gas-phase reaction Sc2Cp4Cl2 → 2 ScCp2Cl; optB88-vdW//PBE0-D3(BJ) (remark: not checked against measurements); dissociation enthalpy (T = 298 K): 158.1 kJ mol⁻¹
single Cu atom adsorbed on a pseudomorphic Pd bilayer on Ru(0001); transition-state theory on r2SCAN+rVV10 (remark: not checked against measurements; the added element's arrangement is assumed; only a scale, as the barrier is under 3 kT); site-to-site jump frequency per path along the easiest direction at 250 °C: 1.9e+11 s⁻¹; site-to-site jump frequency per path along the easiest direction at 400 °C: 3.3e+11 s⁻¹
polar orthorhombic (Pca21) Hf₀.₅Zr₀.₅O₂ with Sb on 12.5% of the cation sites and compensating vacancies on 3.12% of the O sites, zero stress, single Hf₁₄Zr₁₄Sb₄O₆₂ SQS, homogeneous polarization switching via Pbcm, O ions crossing the cation planes; HSE06 on r2SCAN+rVV10 geometries (remark: not checked against measurements); ferroelectric switching barrier: 199.8 meV per formula unit
a-GaZnO (Ga:Zn = 5:1), O vacancy (charge +1; the missing O was bonded to 3 Ga and 1 Zn; nearest metals Ga at 1.6 Å, Zn at 2.2 Å, Ga at 2.5 Å, Ga at 2.5 Å and Ga at 3.2 Å); HSE06 on r2SCAN geometries (remark: not checked against measurements; a learned potential made the glass; this form is never the stable one in HSE06); square root of the second central moment of the full EPR spectrum due to In, Ga and H hyperfine interactions: 138.2 mT; standard deviation of the complete electron paramagnetic resonance line shape from hyperfine coupling to all indium, gallium and hydrogen nuclei but the single largest contributor: 5.6 mT; participation ratio (PR) of the spin density as a fraction of a roughly 170-atom cell: 0.021
gaseous [V(OiPr)4]2; PBE0-D3(BJ) (remark: a ground state's spin is unsure); dipole moment of the molecule, μ: 0.00 D; energy of the highest-lying occupied molecular orbital: -6.33 eV; calculated energy difference between the LUMO and the HOMO: 4.43 eV; ZPE: 2076.0 kJ mol⁻¹; standard absolute molar entropy, 298 K: 1096 J/(mol K); harmonic wavenumber of the strongest infrared band: 658 cm^-1
hydroxylated monoclinic ZrO₂ (1̄11) surface with a bridging OH density of 4.5 nm⁻², reaction Ru(tmm)(CO)3 → Ru(tmm)(CO)2* + CO (Ru(tmm)(CO)3 = tricarbonyl(trimethylenemethane)ruthenium) at a full inhibitor layer of acetylacetone (enol) (bound by Hacac + OH* → C5H7O2* + H2O; 3.0 per nm²), 1.33 nm² periodic slab, gas held at 10 Pa; transition-state theory on HSE06-D3(BJ)//r2SCAN+rVV10 (remark: not checked against measurements; from a constrained structure, not a true saddle; with estimated vibrations); log10 of the first-order rate constant for reaction of the adsorbed species, in s⁻¹, at 250 °C: -27.4
gaseous SbS⁻, triplet, anion of: antimony monosulfide; ωB97X-D3(BJ); ZPE: 0.028 eV; harmonic wavenumber (ωe): 452 cm^-1
bare platinum(111), reaction MoCl5 → MoCl4* + Cl*, in-plane cell area 1.07 nm²; r2SCAN+rVV10 (remark: this method missed its lab check on barriers; its electronic state is in doubt); transition-state energy relative to the separated reactants: -3.11 eV
the reaction Ta(CH3CH(CH2)CH3)(CH3)3Cl* + H* → Ta(CH3)3Cl* + CH3CH(CH3)CH3* on Al-terminated Al3Ta(110); harmonic transition-state theory on rev-vdW-DF2 (remark: this method missed its lab check on barriers; a lower minimum lies just before the saddle); log10 of the forward rate constant in site⁻¹ s⁻¹ at 200 °C and unit coverages: 6.6; log10 of the forward rate constant in site⁻¹ s⁻¹ at 300 °C and unit coverages: 7.8; log10 of the forward rate constant in site⁻¹ s⁻¹ at 400 °C and unit coverages: 8.6
pristine C54 TiSi₂(001), surface Si atom (bonded to 2 Si and 3 Ti, and to N of the adsorbate; level with the adsorbate-free surface's top heavy atom; one of 2 alike) beside intact adsorbed N2O, coverage 0.64 × 10¹⁴ cm⁻²; RPBE ΔSCF on r2SCAN+rVV10 geometries (remark: its lab check passed, but had no case like this; the thin slab distorts; the surface is metastable, as it has a lower form; at best metastable, as a reacted form is lower); Si 2p3/2 binding energy (referenced to the Fermi level, calibrated to one measured line): 99.56 eV; Si 2p3/2 core-level shift with respect to the substrate line: 0.48 eV
In-Ga-Zn oxide (amorphous, 1:1:4 metal atomic ratio), Ga atom (bonded to 4 O; 3.51 Å from the defect) at interstitial H (charge +1; as a hydroxyl; nearest metals Zn at 2.3 Å, Ga at 2.4 Å, Ga at 2.7 Å, Zn at 2.8 Å and Zn at 3.2 Å); DFT-r2SCAN (remark: not checked against measurements; a learned potential made the glass; includes a lasting rearrangement of the glass; without the cell's charged background, about 0.2 eV higher per unit of positive charge; with the core hole its sign may differ); initial-state contribution to the Ga 1s binding energy shift from the average over Ga atoms in the defect-free film: -0.12 eV; Ga 1s BE shift (initial state only, same atom, defective minus pristine): 0.15 eV
bare anatase TiO2(101), ordered monolayer of the thiol C12H26S (R-SH → RS* + H*, R = dodecyl, H* on a surface anion), 5.17 molecules per nm², 2 per cell; rev-vdW-DF2 (remark: not checked against measurements; protons moved, so the layer isn't quite the equation's product); average reaction energy per adsorbate (uncoated surface and gas as reference, negative = favourable): -1.66 eV; area-normalised energy of reaction between the uncoated substrate and the vapour (negative when exothermic): -8.6 eV/nm²
gas-phase ion-pair formation e⁻ + Rh(cod) → Rh⁻ + cod⁺ + e⁻, cod: 1,5-cyclooctadiene; B2GP-PLYP-D3(BJ)//ωB97X-D3(BJ) (remark: not checked against measurements; an atom's spin-orbit lowering may be too small); thermochemical threshold Eth(0 K): 10.67 eV
gaseous AlMe(tBu), name: (tert-butyl)(methyl)aluminium; binary-encounter-Bethe (BEB) theory on Hartree-Fock orbitals with an ωB97M-V threshold (remark: not checked against measurements); kiz (Maxwellian, Te = 2 eV): 1.2e-15 m³/s; kiz (Maxwellian, Te = 3 eV): 5.9e-15 m³/s; kiz (Maxwellian, Te = 5 eV): 2.9e-14 m³/s; kiz (Maxwellian, Te = 10 eV): 1.3e-13 m³/s
reaction SiFI(g) + e⁻ → SiI⁺(g) + F(g) + 2e⁻; CCSD(T)//ωB97X-D3(BJ) (remark: not checked against measurements); thermochemical threshold Eth(0 K): 13.30 eV
Ag adatom on freestanding 1H-MoS₂ (monolayer) with one Mo atom substituted by Re, adsorption minimum, periodically repeated 81-atom sheet; HSE06+rVV10 on r2SCAN+rVV10 geometries; E_HOMO vs. vacuum level on the side with the atom: -4.47 eV; LUMO energy relative to the vacuum level on the atom's side: -4.00 eV
(011̄2) InF₃ surface, reaction In* + 3 F* + 3 Hacac(g) → In vacancy + In(acac)3(g) + 3 HF(g) at a top In atom (originally bonded to 6 F), 1.17 nm² slab cell; RPBE//r2SCAN+rVV10 (remark: r2SCAN+rVV10 missed its lab check on which materials etch); net reaction energy per atom removed: 2.69 eV
an isolated pair of neutral Ca and Ag atoms, lowest electronic state found, head-on collision, by centre-of-mass energy; scalar-relativistic LDA (remark: not checked against measurements); turning-point distance for a collision energy of 1 eV: 1.920 Å; turning-point distance for a collision energy of 3 eV: 1.789 Å; turning-point distance for a collision energy of 10 eV: 1.567 Å; turning-point distance for a collision energy of 30 eV: 1.324 Å; turning-point distance for a collision energy of 100 eV: 1.047 Å; turning-point distance for a collision energy of 300 eV: 0.812 Å
Te vacancy filled by CN in a freestanding 2H-MoTe₂ monolayer; rev-vdW-DF2; q at EF = E_VBM + Eg/2: 1 e
Si₃Ge (space group P-4m2) in which B replaces 6.25% of the Ge atoms (7.5×10²⁰ cm⁻³), ordered alloy supercell, periodic charge-neutral doping, pristine r2SCAN lattice constants, SOC not included; LAK on r2SCAN geometries (remark: the same calculation in HSE06 missed its lab check); optical effective mass of holes m*_opt: 0.362 m_0; intraband plasma frequency: 1.69 eV
In-Ga-Zn oxide (amorphous, 2:1:1 metal atomic ratio), O atom (bonded to 4 In; 2.90 Å from the defect) at an O vacancy holding one H (charge +1; as H on metal; the missing O was bonded to 2 In and 2 Zn; nearest metals Zn at 2.0 Å, In at 2.2 Å, In at 2.2 Å, Zn at 2.5 Å and Zn at 3.5 Å); LAK on r2SCAN geometries (remark: such values missed their lab check; a learned potential made the glass); ¹⁷O C_Q: 1.95 MHz
anatase polymorph of TiO₂, (001) film, 50% of the mismatch with SrRuO₃ accommodated elastically, space group I41/amd; HSE06 on r2SCAN+rVV10 geometries (remark: not checked against measurements); calculated band gap Eg: 3.5 eV
clean Si-Co-Si trilayer-terminated CoSi₂(111), surface Co atom (bonded to 7 Si, and to Al of the adsorbate; 0.6 Å below the adsorbate-free surface's top heavy atom) beside intact adsorbed AlMe2Cl, coverage 0.91 × 10¹⁴ cm⁻²; PBEsol ΔSCF on r2SCAN+rVV10 geometries (remark: its lab check passed, but had no case like this; its calibration, in a metal, may not carry over; at best metastable, as a reacted form is lower); Co 2p3/2 binding energy (referenced to the Fermi level, calibrated to one measured line): 778.58 eV
perovskite SrHfO₃ with 2 substitutional Y_Sr and 1 V_Sr in 8 formula units, most stable configuration found, stress-free, Pm symmetry; r2SCAN+rVV10 (remark: not checked against measurements); O contribution to the valence band maximum: 0.94; fractional contribution of hafnium to the conduction band edge: 0.78; fractional contribution of strontium to the conduction band edge: 0.10; fractional contribution of oxygen to the conduction band edge: 0.08
ditungsten carbide (space group P3̄1m), Cu(C) defect, lowest-energy inequivalent site; optB86b-vdW on r2SCAN geometries (remark: not checked against measurements); dissolution energy of Cu with bulk Cu and diamond as reference states: 3.46 eV
interstitial O in a stack of monoclinic ZrO2(010) between TiN(001) electrodes, 4.1 Å inside the electrode from interface 1, 9.2×10¹³ per cm²; DFT-HSE06 (remark: one site in one model; the defect moves or rebonds away from this site; only metastable here; only its sign was checked against measurements); shift of the metal/oxide barrier for electrons (positive toward higher effective work function): 0.04 eV
bare Mo(110) versus bare amorphous Al2O3, initial uptake of MoCl5 after the inhibitor (dimethylamino)trimethylsilane (100 Pa; a layer with a one-molecule gap in each cell wherever it stays, which leaves bare Al2O3 with none), p_precursor = 10 Pa; transition-state theory on optB88-vdW//r2SCAN+rVV10 (no better than guessing on published processes) (remark: r2SCAN+rVV10 missed its lab check on sticking probabilities; first steps on ideal surfaces, not a film's selectivity; one patch of a glass that a learned potential made; this approach missed its lab check on selectivity; uptake on Mo(110) may be too high; uptake on bare Al2O3 may be too high); log10 of the uptake rate on Mo(110) over that on bare Al2O3 (250 °C): 0.0; log10 of the uptake rate on Mo(110) over that on bare Al2O3 (400 °C): 0.0; log10 of the uptake rate on Mo(110) over that on bare Al2O3 (550 °C): 0.3
the aqueous cleavage of the Si-O bond of Si(NHSiH3)(OSiH3)(OH)-OSiH3 (a cluster model of silicon oxynitride) by OH⁻, 3 further explicit waters, etchant at 1 mol/L, associative path; PBE0-D3(BJ)/SMD//B3LYP-D4 (remark: this method missed its lab check); Gibbs energy change ΔG for forming the prereaction complex from the separated reactants at 25 °C: -9.9 kJ mol⁻¹; first transition-state free energy with respect to infinitely separated reactants (silicon–oxygen bond formation and hydrogen transfer, 25 °C): 42.7 kJ mol⁻¹; Gibbs free energy of the intermediate (adduct) relative to the separated reactants at 25 °C: 5.3 kJ mol⁻¹; Gibbs free energy change ΔG on going from the separated reactants to the second TS (Si–O scission) at 25 °C: 31.7 kJ mol⁻¹; ΔG(separated reactants → product complex) at 25 °C: -13.3 kJ mol⁻¹
gas-phase abstraction Ru(EtCp)2 + H → Ru(cyclo[C(CHCH3)CHCHCHCH])(EtCp) + H2; transition-state theory with Eckart tunneling on ωB97M-V//ωB97X-D3(BJ) (remark: not checked against measurements); log₁₀ reaction probability per collision (100 °C, high-pressure limit): -5.4; log₁₀ reaction probability per collision (200 °C, high-pressure limit): -4.8; log₁₀ reaction probability per collision (300 °C, high-pressure limit): -4.3; log₁₀ reaction probability per collision (400 °C, high-pressure limit): -3.9
dissociative attachment process e + SiH₂FCl → H + SiHFCl⁻ in the gas phase; PBE0-D3(BJ)//ωB97X-D3(BJ) (remark: not checked against measurements); thermochemical threshold Eth(0 K): 1.82 eV
silicon, Niᵢ-Al(Si), charge 0, spin 1/2, about Cs symmetry, nucleus: Al with 1 Ni at 2.36 Å and 4 Si at 2.39 to 2.56 Å, part of the defect, 2.36 Å from the atom with the most spin; DFT-HSE06; ²⁷Al nuclear quadrupole coupling constant (NQCC): 13.4 MHz; EFG asymmetry (Vxx − Vyy)/Vzz: 0.52; local spin population from Voronoi analysis: 0.102 electrons; s-projected spin magnetization within the atom's PAW sphere: 0.001 electrons; p-orbital spin population in the atom's PAW sphere: 0.033 electrons
reaction of [Ru(H₂O)₆]³⁺ with HS⁻ in water to give [Ru(HS)(H₂O)₅]²⁺ and H₂O, ligand, in any protonation state: sulfide; r2SCAN-D4/SMD//B3LYP-D4 with 12 explicit outer waters (remark: the same calculation in ωB97M-V/SMD missed its lab check; the method's mean absolute error on like measurements is 1.9 log units); common logarithm of the equilibrium binding constant at 25 °C: 12.1